First-principles data

| formula | space group | method | bulk modulus [GPa] |
|---|---|---|---|
| Si2Ti2Zr | No. 127 | PBEsol | 146 |
| Br6CsMgSb | No. 149 | PBEsol | 13 |
| ZnCd5Se2Te4 | P3m1 | PET-OMat-S (machine-learned potential) | 38 |
| AlGaTiV | No. 47 | HSE06 | 140 |
| SnHg2Zn2Te5 | R3m | PET-MAD-S 1.6 (machine-learned potential) | 37 |
| Nb3Bi | Pm-3n | r2SCAN | 169 |
| AgAl3 | Cmcm | PBEsol | 92 |
| Si6TaV2 | No. 21 | PET-OMat-S (machine-learned potential) | 174 |
| CsI6InRb2 | No. 146 | PBEsol | 9 |
| V4ZnCuC2 | P-6m2 | PET-MAD-S 1.6 (machine-learned potential) | 157 |
| Al6As5P | No. 21 | PBEsol | 75 |
| Ca2CsO5Ta | No. 71 | CAM-B3LYP | 117 |
| MoV3 | No. 225 | PET-OMAD-S (machine-learned potential) | 186 |
| Mo2NTa | No. 12 | PBEsol | 294 |
| HfNa2O6Se | No. 148 | MACE-MPA-0 (machine-learned potential) | 140 |
| TaTi2MoP4 | Pmm2 | PET-OMat-S (machine-learned potential) | 157 |
| AlCSc2Ti | No. 123 | MACE-MPA-0 (machine-learned potential) | 107 |
| CCoMgNi2 | No. 123 | PBEsol | 202 |
| CuTa | No. 187 | MACE-MPA-0 (machine-learned potential) | 135 |
| AgBr6NaSn2 | No. 146 | SevenNet-0 (machine-learned potential) | 6 |
| Au5Y | No. 216 | MACE-MPA-0 (machine-learned potential) | 110 |
| Ru2CoAl3 | P4/mmm | HSE06 | 214 |
| CuLi3 | No. 225 | WC | 28 |
| B2MgO6Si | No. 148 | MACE-MPA-0 (machine-learned potential) | 168 |